Calculated properties

According to DFT (LDA), orthorhombic In₂Al₂N₃P (Pmm2) (+2.25% (001) biaxial strain, out-of-plane dimension fixed) has a density of states within about 0.2 eV of the Fermi level of 0.076 states/eV per atom.
At the DFT (PBE) level, orthorhombic Lu₂In₃Al₃ (Pmm2) (remark: doubtful) shows a density of states within about 0.2 eV of the Fermi level of 0.373 states/eV per atom.
At the LAK level, Ti2RhAl (P4/mmm) shows a density of states within about 0.2 eV of the Fermi level of 0.935 states/eV per atom and a mean Fermi velocity of 3.491 10⁵ m/s.
According to r2SCAN+rVV10, monoclinic TaPtSe₄ (P2/m) (external pressure of 2 GPa) has a density of states within about 0.2 eV of the Fermi level of 0.532 states/eV per atom.
At the DFT (PBEsol) level, vacancy-ordered double perovskite cesium hexachlorotungstate(IV) shows a density of states within about 0.2 eV of the Fermi level of 1.301 states/eV per atom, a shear modulus (Hill average) of 6.23 GPa, a Young's modulus (Hill average) of 15.95 GPa, an elastic constant C11 of 18.54 GPa, an elastic constant C12 of 8.80 GPa and an elastic constant C44 of 7.35 GPa.
At the RPBE level, orthorhombic MnFeNi₂ (Pmmm) (-1% (100) biaxial strain) shows a density of states within about 0.2 eV of the Fermi level of 0.862 states/eV per atom, a spin polarisation near the Fermi level of -45.87 % and a largest spin moment on one atom of 3.219 μB.
According to DFT (LDA), cubic Pt₃In (Pm-3m) (lattice fixed to that of Ag₃In) has a density of states within about 0.2 eV of the Fermi level of 0.884 states/eV per atom and a mean Fermi velocity of 3.494 10⁵ m/s.
According to DFT (LDA), orthorhombic TiWAl (Fmm2) (-2.4% [010] uniaxial strain) has a density of states within about 0.2 eV of the Fermi level of 0.836 states/eV per atom.
According to DFT (LDA), 3R-niobium disulfide has a density of states within about 0.2 eV of the Fermi level of 0.838 states/eV per atom and a mean Fermi velocity of 2.638 10⁵ m/s.
According to DFT (r2SCAN), hexagonal InC (P6₃mc) has a density of states within about 0.2 eV of the Fermi level of 0.643 states/eV per atom and a mean Fermi velocity of 5.032 10⁵ m/s.
According to DFT (PBEsol), NiSi (Pmmn) (+1.2% uniaxial strain along [010]) has a density of states within about 0.2 eV of the Fermi level of 0.275 states/eV per atom, a mean Fermi velocity of 5.775 10⁵ m/s, an energy relative to the unstrained cell of 0.400 meV/atom and a uniaxial stress, positive in tension of 0.957 GPa.
At the LAK level, cubic In₄As₃N (P-43m) (remark: doubtful) shows a density of states within about 0.2 eV of the Fermi level of 0.031 states/eV per atom.
At the DFT (r2SCAN) level, tetragonal Mg₂CuZnS₄ (P4mm) shows a density of states within about 0.2 eV of the Fermi level of 0.361 states/eV per atom.
According to DFT (PBE), Li2AuGe (F-43m) has a density of states within about 0.2 eV of the Fermi level of 0.255 states/eV per atom and a mean Fermi velocity of 9.767 10⁵ m/s.
At the DFT (LDA) level, orthorhombic FePtNi₂ (Cmmm) shows a density of states within about 0.2 eV of the Fermi level of 1.054 states/eV per atom, a mean Fermi velocity of 2.761 10⁵ m/s, a spin polarisation near the Fermi level of -59.87 % and a largest spin moment on one atom of 2.838 μB.
According to LAK, cubic niobium carbide (NbC) (Fm-3m) (lattice fixed to that of HfC) has a density of states within about 0.2 eV of the Fermi level of 0.405 states/eV per atom and a mean Fermi velocity of 7.670 10⁵ m/s.